DFT results

Task: estimate the DFT-r2SCAN result for an O atom (bonded to 2 Ga and 1 Zn; 3.77 Å from the defect) at an O vacancy holding one H (charge +1; as H on metal; the missing O was bonded to 2 In and 1 Zn; nearest metals In at 2.1 Å, Zn at 2.5 Å, In at 2.6 Å, Zn at 2.9 Å and Zn at 3.7 Å) in low-density non-crystalline InGaZnO₄ (mass density 4.75 g/cm³) (remark: not checked against measurements; a learned potential made the glass; without the cell's charged background, about 0.2 eV higher per unit of positive charge; with the core hole its sign may differ).
Answer: initial-state O 1s core-level binding energy shift relative to the O average in the defect-free film 0.58 eV and ΔEB(O 1s, initial state) with respect to the same site in the defect-free cell 0.05 eV